Computed values

Calculations on Ir4BiSb3Se4 (R3) with BLYP (remark: doubtful: it includes the strain energy of another functional's geometry) yield a mixing enthalpy with respect to P213 IrBiSe and P213 IrSbSe of 4.196 meV per atom. With HSE06, we obtain for a (11-20)-oriented TaWMo4Al2 surface (R-3m) (6.6 Å slab) (remark: doubtful: it includes the strain energy of another functional's geometry) a γ_surf of 2.54 J m⁻². As measured, undoped SrHfO3 (cubic perovskite, Pm-3m) has a band gap of 6.1 eV. With rev-vdW-DF2, we obtain for an Y(Sr) center (8-fold site) in strontium hafnium oxide (Cmcm) (substitution level 1/8) a calculated largest spacing between adjacent energy levels near the Fermi level of 4.048 eV and a calculated ε(lowest unoccupied) − ε(highest occupied) of 0.000 eV. With vdW-DF2, we obtain for a neutral Ni(i) center in Hf2Ni2Si3 (P21/m) (vs. pure elements, 28 atoms/cell) (remark: doubtful: it includes the strain energy of another functional's geometry) a formation energy of 2.63 eV. With r2SCAN+D3(BJ), we obtain for AgGeSeS2 (C2/m) a cell parameter a of 13.13 Å, a length of lattice vector b of 3.537 Å, a unit-cell parameter c of 9.932 Å, a ρ_calc of 4.669 g/cm3, a mean NN distance of 2.307 Å and a β (conventional cell) of 93.38 °. Calculations on Nb substituting for Ti in ZrTiSe3Te (P3m1) (1 in 4) with LDA (remark: doubtful: it includes the strain energy of another functional's geometry) yield an energy of substitution of 0.94 eV. Calculations on a (100)-oriented W5Ag3 surface (Immm) (8.3 Å slab) with PBEsol yield a mean density of states in a window of roughly ±0.2 eV centred on EF of 0.802 states/eV per atom. With r2SCAN, we obtain for a (110)-oriented ZrTiMoPd surface (F-43m) (4.5 Å slab) a γ_surf of 1.92 J m⁻². Calculations on the (100) surface of Ag3AsSe4 (Pmn21) (15.9 Å film) with optB86b-vdW (remark: doubtful: it includes the strain energy of another functional's geometry) yield a γ_surf of 0.34 J m⁻². Calculations on SrCaMoAgO6 (Cm) with rMS-RPBEl yield a mean density of states in a window of roughly ±0.4 eV centred on EF of 0.225 states/eV per atom. Calculations on Pt substituting for Au (site 1 of 2) in AuIn2 (P31m) (1 in 9) with PET-OMat-S (machine-learned potential) yield an energy of substitution of -0.71 eV. Calculations on a (010)-oriented Sr2ScBiO6 surface (P21/c) (11.6 Å slab) with HSE06 yield a calculated minimum vertical band gap of 2.779 eV. Calculations on an Au(Cu) center in FrCuF3 (I4/mcm) (substitution level 1/6) with r2SCAN yield a cell parameter a of 6.640 Å, a unit-cell parameter c of 8.031 Å, an average nearest-neighbor distance at the 4-coordinate dopant site of 2.099 Å and a relative change in volume per atom of 2.060 %. With HSE06, we obtain for a (101)-oriented Mg5Au3 surface (I4/mcm) (11.9 Å slab) a mean density of states in a window of roughly ±0.2 eV centred on EF of 0.286 states/eV per atom. Calculations on InGaAl2B2As6 (Pm) with HSE06 yield an average distance from In to its 4 nearest neighbors of 2.544 Å and an average distance from Ga to its 4 nearest neighbors of 2.410 Å. With rev-vdW-DF2, we obtain for a nanosheet of PbFAt (P4/nmm) (2L) an IP of 6.07 eV. Calculations on BaAgGa3 (I4mm) with PBEsol yield an atomic volume of 22.2 Å³/atom. With PBEsol, we obtain for a (100)-oriented Y4ZnGa3 surface (Imm2) (9.9 Å slab) a vacuum work function of 3.24 eV. With r2SCAN, we obtain for V4ZnGeC2 (P-6m2) a cell parameter a of 2.951 Å and a unit-cell parameter c of 12.53 Å. With AM05, we obtain for a (10-10)-oriented SrLa2Cu6 surface (P6/mmm) (6.4 Å slab) a mean density of states in a window of roughly ±0.2 eV centred on EF of 0.844 states/eV per atom. With r2SCAN+D3(BJ), we obtain for a nanosheet of NaTaOCl4 (C2/m) (1 ML) an enthalpy of formation of -2.02 eV per atom. With PET-OMat-S (machine-learned potential), we obtain for TiV3C2As2 (Cm) an atomic volume of 12.3 Å³/atom. With HSE06, we obtain for a neutral N vacancy (site 6 of 8) in Ge3Si3N8 (Cc) (28-atom cell, from the pure elements) (remark: doubtful: it includes the strain energy of another functional's geometry) a formation energy of 4.91 eV. With MACE-MPA-0 (machine-learned potential), we obtain for NaSc7C6 (P21) (far pair) an energy change ΔE on forming the pair from isolated defects of 0.355 eV.